compound & symmetry & system & method & result \\
\hline
Sc3Cu3SiSe8 & P-4, #81 & - & optPBE-vdW & me* 0.53 m0 \\
PdZrSr2O6 & Fm-3m, #225 & - & MACE-MPA-0+D3(BJ) (machine-learned potential) & Hill-averaged Poisson ratio 0.298; longitudinal wave velocity of the polycrystalline aggregate 6.349 km s⁻¹; polycrystalline transverse sound velocity 3.402 km s⁻¹; ΘD (elastic) 477.7 K \\
Ti2AlC MAX phase & P63/mmc & - & TM & formation enthalpy -0.77 eV atom⁻¹ \\
Al2Co3W & P4/mmm, #123 & - & HSE12s & mean atomic volume 11.4 Å^3/atom \\
GaNb2C MAX phase & P6_3/mmc, #194 & biaxially strained by +0.75% in the (0001) plane & r2SCAN & mean density of states in a window of roughly ±0.2 eV centred on EF 0.430 states/eV per atom; total energy per atom referenced to zero strain 1.451 meV/atom; mean in-plane normal stress in the tension-positive convention 2.056 GPa \\
Ga3BN2P2 & P3m1 & - & HSE06 & mean atomic volume 13.6 Å^3/atom \\
ZrHf2Sc9 & Immm, #71 & uniaxial strain ∥ [010]: -0.75% & HSE06 & mean atomic volume 24.3 Å^3/atom \\
AuCs2As & Cmcm, #63 & under 6 GPa & r2SCAN & mean atomic volume 30.1 Å^3/atom \\